| Crystal | System | Theory | Remark | Transition level (+/−) below Ec [eV] |
|---|---|---|---|---|
| N on O's site in amorphous InGaZnO4 of low density (4.75 g/cm³) | at an O site originally bonded to Ga at 1.84 Å, Ga at 2.02 Å, In at 2.25 Å, Zn at 2.35 Å | hybrid DFT (HSE06) | a learned potential made the glass; not checked against measurements, and a related check on crystals missed; the RPA puts such levels lower in energy; one site in one model | 0.92 |